Computed values

1. bixbyite In2O3 (Ia-3), N on O's site, charge +3, spin 1, about C1 symmetry, nucleus: In with 5 O at 2.09 to 2.17 Å, 2.58 Å from the atom with the most spin: PBEsol on HSE06 geometries (remark: the isotropic part lacks core polarization) ¹¹⁵In isotropic hyperfine constant -4.24 MHz, anisotropic ¹¹⁵In hyperfine interaction constant b (A∥ = a + 2b) 5.06 MHz